First-principles data

Ti3Cu4Sn2 [P-62m] | HSE12s | calculated bandgap energy 0.00 eV
NbWMo2 [F-43m] | DFT-LDA | calculated bandgap energy 0.00 eV
Y2CuAu [Fm-3m] | HISS (remark: without LO-TO splitting) | highest phonon wavenumber at q = 0 (without LO–TO splitting) 170 cm⁻¹
Ga2AlBP4 [R3m] | AM05 | calculated bandgap energy 0.89 eV
HfTiSe2Te2 [Pm] | rVV10 | softest optical mode frequency at q = 0 (negative if unstable) 63.89 cm⁻¹
Li2CaTiO4 [I-42m] | DFT (r2SCAN) | ε(0) 10.5
Al2PBi [I-42d], -3% strain applied along the [001] axis | r2SCAN+D3(BJ) | calculated smallest direct gap 0.994 eV
AgAuSn4Bi6 [P1] | DFT (PBEsol) | formation energy per atom 0.15 eV per atom
SrHgSn [P63mc], +1% uniaxial strain along [0001] | DFT (r2SCAN) (remark: without LO-TO splitting) | highest phonon wavenumber at q = 0 (without LO–TO splitting) 135 cm⁻¹
CrReNi8 [P4/m] | hybrid DFT (HSE06) | softest optical mode frequency at q = 0 (negative if unstable) 137.2 cm⁻¹
RbKBr2F2 [Cmcm], +3% (100) biaxial strain | HISS | calculated bandgap energy 3.91 eV
Pd3Au [I4/mmm], -2.25% (100) biaxial strain | EAM (force field) | E_strain 6.730 meV per atom | ⟨σ_∥⟩ (tension positive) -3.337 GPa